thermal ALD of Rh on Rh(111) using sequential pulses of Rh(C2H4)2(acac), O2 and NH3, doses: 10 Pa for 2 s then 100 Pa for 10 s then 100 Pa for 10 s, with 5 s purges, acac: acetylacetonate by a mean-field microkinetic model on rev-vdW-DF2 (worse than guessing on published processes) (remark: this model missed its lab check; depends on steps whose barriers are unknown; the model has no sink for the precursor's carbon, so any that stays limits growth; self-limited growth, with solid C favoured) → net Rh gain per ALD cycle at a substrate temperature of 100 °C 1.4 atoms/nm²